Calculated properties

Formula  Symmetry  Method  Mean atomic volume [Å3/atom]
PtCa5  C2/m, No. 12  DFT-r2SCAN  34.9
AlMo2Si3  P1, No. 1  DFT-r2SCAN  13.7
RuFeNb2As2  Pm, No. 6  DFT-r2SCAN  16.3
Ni5YSi3  Pnma, No. 62  DFT-r2SCAN  12.8
TiCdTeO6  P-31c, No. 163  DFT-r2SCAN  12.3
NpAlBa2S6  Fm-3m, No. 225  DFT-r2SCAN  24.4
HgPbI2  R3m, No. 160  r²SCAN+rVV10  41.7
CrAlPtO6  P42nm, No. 102  DFT-r2SCAN  9.7